Calculated properties

At the r²SCAN+rVV10 level, a C atom (in C4H10AlO; bonded to 3 H and C; one of 2 alike) of the adsorbed product of the step AlMe2(OiPr) → AlMe(OiPr)* + Me* on bare (110)-oriented tungsten surface (surface coverage 0.88 nm⁻²) (remark: the product may have lower forms) shows a length of the C–H bond of 1.09 Å, a C–C bond length of 1.51 Å and a height along the surface normal, measured from the adsorbate-free slab's topmost heavy atom of 3.8 Å.